{"formula": "Al2NP", "sg": "P-4m2", "xc": "rMS-RPBEl", "remark": "doubtful: the average over energy may be far from the value at the Fermi level itself, and can even change the other way", "average DOS within approximately ±0.4 eV of the Fermi level [states/eV per atom]": 0.135}